DFT results

According to r2SCAN, a Sc_Zr center in monoclinic zirconium(IV) oxide (P2_1/c, no. 14) has a Bader charge of the Sc atom (defect charge +1) of 2.12 e and a Bader charge of the Sc atom (defect charge -1) of 2.12 e.